Crystal; Symmetry; Case; experiment; Functional; Remark; Result
Ti₂Mg; Cmcm, no. 63; -; -; r²SCAN; -; density of states within about 0.2 eV of the Fermi level 1.034 states/eV per atom
MgZrIrIn; F4̄3m, no. 216; under biaxial strain of +1.5% in the (001) plane; -; r²SCAN; without LO-TO splitting; highest zone-center phonon frequency 291 cm-1
MgCdSeTe; I2₁2₁2₁, no. 24; -; -; GGA-PBEsol; -; formation energy -0.73 eV/atom
GaAl₃P₃As; Pm, no. 6; -; -; GGA-PBEsol; -; highest zone-centre vibration of the computed cell 429.2 cm⁻¹
Pd₂CuZn₆; P6̄2m, no. 189; -; -; HSE; doubtful: it includes the strain energy of another functional's geometry; formation energy -0.33 eV/atom
ZrCu₂Hg; Fm3̄m, no. 225; -; -; r2SCAN+SOC; -; volume 15.9 Å³/atom
Ga8P7As; F-43m; -; -; DFT-LDA; -; calculated smallest direct gap 1.279 eV
Cs₄TlICl₄; I4/m, no. 87; -; -; r2SCAN+SOC; doubtful; hole mass (harmonic mean over directions) 0.612 m_e
In7As2Sb5; R3m; +1.5% uniaxial strain along [11-20]; -; GGA-PBEsol; -; "energy relative to the unstrained cell 1.131 meV/atom; uniaxial stress, positive in tension 0.737 GPa"
K₂MgZnAs₂; P4̄m2, no. 115; -; -; DD-PBE0; -; calculated smallest direct gap 1.223 eV
MgCuO₂; Cmme, no. 67; -3% [010] uniaxial strain; -; mBEEF; -; density of states within about 0.2 eV of the Fermi level 0.246 states/eV per atom
HfWS₂Te₂; P6̄m2, no. 187; -; -; rVV10; -; "elastic constant C44 9.54 GPa; Poisson's ratio (Hill average) 0.276"
Ga₂S₂Te; Cc, no. 9; -; -; DFT-LDA; -; lowest optical phonon at the zone centre (negative if imaginary) 51.27 cm⁻¹
GaBAs₂; P3m1, no. 156; under biaxial strain of -1.2% in the (0001) plane; -; TM; -; "energy relative to the unstrained cell 3.781 meV/atom; mean in-plane stress, positive in tension -3.004 GPa"
In₄P₃As; P3m1, no. 156; -; -; DD-RSH-CAM; -; calculated smallest direct gap 1.073 eV
Pt3Sn2S2; R-3m; -; -; SG4; -; formation energy -0.38 eV/atom
BaSrAlTaO₆; F4̄3m, no. 216; -; -; GGA-PBEsol; -; formation energy -3.14 eV/atom
CsAgC₂; P4₂/mmc, no. 131; -; -; GGA-PBEsol; -; formation energy 0.42 eV/atom
Zr₄Ta₄AgAu₃; I4mm, no. 107; -; -; PET-OMAD-S (machine-learned potential); -; "shear modulus (Hill average) 51.25 GPa; Young's modulus (Hill average) 137.4 GPa; highest zone-centre vibration of the computed cell 197.4 cm⁻¹; energy of mixing from ZrTaAg and ZrTaAu in the P4/nmm structure -4.079 meV/atom; Poisson's ratio (Hill average) 0.341; longitudinal speed of sound in a polycrystal 4.000 km/s"
BaAg2HfSe2S2; C2; -; -; GGA-PBEsol; -; "hole mass (harmonic mean over directions) 0.333 m_e; highest zone-centre vibration of the computed cell 349.8 cm⁻¹; energy of mixing from BaAg2HfSe4 and BaAg2HfS4 in the I222 structure 4.227 meV/atom"
B19 MoPt; -; under biaxial strain of -1.6% in the (010) plane; -; r2SCAN+SOC; -; volume 14.8 Å³/atom
SrZn₃Ga; I4mm, no. 107; -; -; r2SCAN+SOC; -; density of states within about 0.2 eV of the Fermi level 0.408 states/eV per atom
In2NAs; P3m1; +3% biaxial strain in the (10-10) plane, other dimensions held; -; TM; -; "density of states within about 0.2 eV of the Fermi level 0.201 states/eV per atom; mean Fermi velocity 3.493 10⁵ m/s"
Ca4Fe; Pm-3m; -; -; r²SCAN; without LO-TO splitting; highest zone-center phonon frequency 222 cm-1
zinc-blende mercury(II) selenide; -; under biaxial strain of +2% in the (110) plane; unstrained HgSe (F-43m): band gap = 0.0 eV (zero-gap material); GGA-PBEsol; -; calculated band gap 0.00 eV
CsTiO₆I; P312, no. 149; under biaxial strain of -3% in the (0001) plane; -; r²SCAN; -; "lattice constant a 5.030 Å; lattice constant c 6.908 Å; density 4.429 g/cm³; mean distance to the nearest neighbour 2.011 Å; shortest distance from Ti to its first shell of neighbours 1.947 Å; longest distance from Ti to its first shell of neighbours 1.947 Å"
B₂AsSb; P4̄m2, no. 115; strained +3% in shear between [100] and [001]; -; GGA-PBEsol; without LO-TO splitting; highest zone-center phonon frequency 677 cm-1
Rh₂PdZn₃; P4/mmm, no. 123; pressurized to 8 GPa; -; GGA-PBEsol; without LO-TO splitting; highest zone-center phonon frequency 250 cm-1
NbPdGeSi; Pmn2₁, no. 31; -; -; HISS; -; volume 16.2 Å³/atom
NbMoSiGe; Pmm2, no. 25; -; -; GGA-PBEsol; -; density of states within about 0.2 eV of the Fermi level 0.529 states/eV per atom
Ti6Al2C; P4/mmm; on the lattice of Ti6Ga2C; -; optPBE-vdW; -; density of states within about 0.2 eV of the Fermi level 1.002 states/eV per atom
K₂Pb₂O₃; I2₁3, no. 199; -; -; evGW0@PBEsol; -; calculated band gap 2.58 eV